mBEEF run on TaRh6Pt5(010) slab (Cmmm, orthorhombic), 17.4 Å thin film (remark: doubtful: it includes the strain energy of another functional's geometry) finished: surface energy = 2.06 J/m²
SevenNet-0 (machine-learned potential) run on MnIrCoAl (F-43m) finished: volume = 13.0 Å³ per atom
DFT-HSE06 run on AuAl8(100) slab (I4/mmm, tetragonal), 8.5 Å thin film (remark: doubtful: it includes the strain energy of another functional's geometry) finished: surface energy = 1.05 J/m²
DFT-r2SCAN run on HfZr4NbN6 (P3m1, trigonal), S substitutional on N (S_N) (site 5 of 6), 1-in-18 replacement finished: substitution energy = 1.75 eV
DFT-r2SCAN run on Hg3HfS2Cl6 (P21/c) finished: theoretical widest gap near the Fermi level = 3.387 eV, theoretical gap between filled and empty levels = 3.387 eV
DFT-PBEsol run on platinum ditelluride (P-3m1, trigonal), Co substitutional on Pt (Co_Pt), 1-in-9 replacement (remark: doubtful: it relaxed to a cell whose proportions differ from the given one's by over 8%) finished: substitution energy = 0.43 eV
PBEsol+DMFT run on NiSe2V2O10 (P-1, triclinic) finished: largest lasting moment of a d shell in the paramagnet = 1.807 μB, largest instantaneous moment of a d shell = 1.869 μB
WC run on Ba2HgSbBi(100) slab (Cmc21, orthorhombic), 9.8 Å thin film finished: electron affinity = 2.99 eV